Computed values

MgF2·5H2O [C2/c] by DFT-r2SCAN => high-frequency dielectric constant ε∞ (r2SCAN) 1.96
monoclinic MnCaNaF6 [P2_1] by r2SCAN+U+rVV10 => volume 12.7 Å³/atom
SrHgCl4 [I41/a] by derived from the RPA on the volume (on PBEsol's orbitals) => RPA mass density 4.38 g/cm³
NaZnAs [F-43m] by DFT-HSE06 => computed lowest direct bandgap 0.77 eV
tetragonal CoMnSi4 [P4/mmm] by DFT-r2SCAN => mass density 4.96 g/cm³, cohesive energy (E_coh) 4.66 eV/atom, electronic density of states at the Fermi level N(EF) 0.458 per eV per atom
Li2MnCl4 [R3m] by r2SCAN+U+rVV10 => formation energy from the elements -1.86 eV/atom
monoclinic MgSr2PoO6 [P2_1/c] by DFT-r2SCAN => total magnetic moment per atom 0.00 Bohr magnetons per atom
(NH4)2S4 [C2] by G0W0 with the Bethe-Salpeter equation (from r2SCAN) => computed optical energy gap from BSE on top of G0W0 2.88 eV, lowest direct excitonic transition energy from G₀W₀ and the Bethe–Salpeter equation 2.90 eV, computed exciton binding energy Eb accounted for in the optical band gap 1.38 eV
NiRhBi [Pnma] by DFT-r2SCAN => formation energy from the elements 0.14 eV/atom
orthorhombic Cs2O7Cl [Amm2] by DFT-r2SCAN => computed lowest direct bandgap 2.77 eV
triclinic Tm2GeTe3O12 [P1], non-spin-polarized by r2SCAN+rVV10 => rigidity modulus 31.3 GPa, Young's modulus E 75.2 GPa
antiperovskite Pr3InN [Pm-3m] by r2SCAN+rVV10 => mass density 7.07 g/cm³, signed distance to the hull of all other phases (positive above) -104 meV/atom, electronic density of states at the Fermi level N(EF) 0.35 per eV per atom
tetragonal Al6Co2Ce [P4/mmm] by DFT-r2SCAN => formation energy from the elements -0.43 eV/atom
tetragonal MnGdO4 [I4_1/a] by DFT-PBE => formation energy from the elements -2.34 eV/atom
orthorhombic GaCsI4 [Pnma] by HSEsol => total magnetic moment per atom 0.00 Bohr magnetons per atom
monoclinic VBi2AgO6 [P2_1] by DFT-r2SCAN => compression modulus 67 GPa